Computed values

Compound	Symmetry	Case	Method	Remark	Result
fcc Rh(110) deposited on tetragonal CuGaS2(110)	-	-	r2SCAN+rVV10	-	shortest nearest-neighbor distance across the interface 2.22 Å; interfacial dipole -0.284 eV
cubic Rb2PtCl6(110)/tetragonal SnO2(110) heterojunction	-	-	r2SCAN+rVV10 with HSE06 band edges	-	VBO (Rb2PtCl6 relative to SnO2) 1.18 eV; CBO (Rb2PtCl6 relative to SnO2) 1.34 eV
Cu2SnTe3	Imm2	(031) surface	r2SCAN+rVV10	-	specific surface energy 0.44 J/m2
Fm-3m Ca(110) on Pnma LaFeO3(100)	-	-	r2SCAN+rVV10	this method failed a lab check: work of separation	interface separation energy 2.36 J/m2
Pm-3m AuZn(110) on P4/mmm CoPt(100)	-	-	r2SCAN+rVV10	-	interface separation energy 3.51 J/m2; shortest nearest-neighbor distance across the interface 2.53 Å; work function difference (AuZn minus CoPt) 0.0897 eV
orthorhombic SiS2(100)/rhombohedral Sb2Te3(0001) heterojunction	-	-	r2SCAN+rVV10 with HSE06 band edges	-	VBO (SiS2 relative to Sb2Te3) -2.18 eV; CBO (SiS2 relative to Sb2Te3) 1.49 eV
bcc Na(110) deposited on hexagonal ScB2(10-11)	-	-	r2SCAN+rVV10	-	interface separation energy 1.15 J/m2; shortest nearest-neighbor distance across the interface 2.74 Å; work function difference (Na minus ScB2) -0.924 eV
P-43m Cu3NbSe4(110) on Fd-3m Si(100), fit 3	-	-	r2SCAN+rVV10 with HSE06 band edges	-	VBO (Cu3NbSe4 relative to Si) -0.791 eV; CBO (Cu3NbSe4 relative to Si) 0.242 eV
cubic Nb3Ge(110)/rhombohedral Sr3P2O8(01-12) interface	-	-	r2SCAN+rVV10 with HSE06 band edges	this method failed a lab check: a barrier's change between two metals on one substrate	Schottky barrier to the conduction band 2.61 eV; Schottky barrier to the valence band 4.93 eV
CuAu(101)–rutile-type SnO2(101) interface	-	-	r2SCAN+rVV10	this method failed a lab check: a work of adhesion's change between two substrates	work of interfacial separation per unit area 1.38 J/m2; work of adhesion (capped at twice the metal surface energy) 1.38 J/m2; contact angle 91.0 °
I41/amd ScPO4(100) on I-42d CuInSe2(101)	-	-	r2SCAN+rVV10 with HSE06 band edges	-	VBO (ScPO4 relative to CuInSe2) -3.49 eV; CBO (ScPO4 relative to CuInSe2) 2.48 eV
Ti3SnO8	P2	-	DFT (r2SCAN)	-	r2SCAN work of adhesion to Ag(001) 0.78 J/m2; wetting ratio W_ad/2γ with Ag(001) (r²SCAN) 0.39
trigonal PtSe2(0001) deposited on rhombohedral SrNiF6(11-20)	-	-	r2SCAN+rVV10	this method failed a lab check: work of separation	interface separation energy 0.415 J/m2
MoSTe on PtSSe	-	-	HSE06 with r2SCAN's spin-orbit shift	-	theoretical band gap of PtSSe 2.11 eV; theoretical band gap of MoSTe 1.49 eV
Fm-3m Au(110) on R-3m KBiS2(10-14), fit 2	-	-	r2SCAN+rVV10 with HSE06 band edges	this method failed a lab check: a barrier's change between two metals on one substrate	Schottky barrier to the conduction band 0.133 eV; Schottky barrier to the valence band 1.56 eV
Nb3W on amorphous HfO2	-	-	DFT (r2SCAN)	a learned potential made the glass; this method failed a lab check: effective work function on HfO₂	gate electrode EWF 3.78 eV
scheelite-type ZrGeO4(001)/half-Heusler YPtSb(100) heterojunction	-	-	r2SCAN+rVV10 with HSE06 band edges	-	VBO (ZrGeO4 relative to YPtSb) -4.57 eV; CBO (ZrGeO4 relative to YPtSb) 0.611 eV
Cu(100) contact to ML antimonene	-	-	r2SCAN+rVV10 with HSE06 band edges	this method failed a lab check: a barrier's change between two contacts, against spectra	Schottky barrier to the conduction band 0.759 eV; Schottky barrier to the valence band 0.710 eV
1L-MoSe2/1L-SnSb2Te4	-	-	r2SCAN+rVV10 with HSE06 band edges	-	CBO (MoSe2 relative to SnSb2Te4) 0.608 eV
Fm-3m Cu(100) on Pbcn CaNb2O6(010)	-	-	r2SCAN+rVV10 with HSE06 band edges	this method failed a lab check: a barrier's change between two metals on one substrate	Schottky barrier to the conduction band 1.17 eV; Schottky barrier to the valence band 4.12 eV
cubic CuI(110) deposited on cubic ZrOS(110)	-	-	r2SCAN+rVV10	-	interface separation energy 0.843 J/m2; shortest nearest-neighbor distance across the interface 2.20 Å; interfacial dipole 0.0194 eV
rhombohedral Bi(01-15) deposited on tetragonal Bi2O2Se(101)	-	-	r2SCAN+rVV10	-	shortest nearest-neighbor distance across the interface 3.10 Å; interfacial dipole 0.0818 eV
cubic SrMg(111) deposited on rhombohedral RbSmO2(0001)	-	-	r2SCAN+rVV10	-	shortest nearest-neighbor distance across the interface 3.76 Å; interfacial dipole 1.34 eV
amorphous Sc0.8Sn0.2O1.6 in contact with 4H-SiC	-	-	r2SCAN with hybrid band edges	a learned potential made the glass	VBO (barrier for holes) 1.49 eV
R3m InSe(0001) on Cmcm Ta3N5(001)	-	-	r2SCAN+rVV10	-	interface separation energy 0.447 J/m2; shortest nearest-neighbor distance across the interface 2.96 Å; interfacial dipole -0.386 eV
P42/mnm MnF2(100) on P21/c TaON(100)	-	-	r2SCAN+rVV10	-	interface separation energy 1.64 J/m2; shortest nearest-neighbor distance across the interface 2.00 Å; interfacial dipole -0.856 eV
amorphous SiO2–HfO2 dielectric stack incorporating a layer of Ca–Ge–O with cation fractions of 75% Ca and 25% Ge	-	-	DFT (r2SCAN)	a learned potential made the glass	threshold-voltage change (ΔV_TH) -0.713 V; thickness increase 2.17 Å; energy difference ΔE per cation relative to the parent oxide crystal -0.541 eV
tetragonal TaO2(100) deposited on orthorhombic GeSe(100)	-	-	r2SCAN+rVV10	-	shortest nearest-neighbor distance across the interface 2.69 Å; interfacial dipole 0.442 eV
LaCuOSe	P4/nmm	-	DFT (r2SCAN)	-	shear modulus 33 GPa; modulus of elasticity in tension 88 GPa
Hg0.25Cd0.6875Mg0.0625Te/InSb heterojunction (substrate: In0.75Ga0.25Sb(110))	-	-	HSE06 + spin-orbit coupling	this method failed a lab check: barrier for electrons	CBO (InSb relative to Hg0.25Cd0.6875Mg0.0625Te) -0.166 eV
bilayer NbReTe4	-	-	r2SCAN+rVV10	this method failed a lab check: work of separation	separation work 0.341 J/m2
monoclinic LaNbO4(110)/trirutile MgSb2O6(001) heterojunction	-	-	r2SCAN+rVV10 with HSE06 band edges	-	VBO (LaNbO4 relative to MgSb2O6) 0.138 eV; CBO (LaNbO4 relative to MgSb2O6) 2.13 eV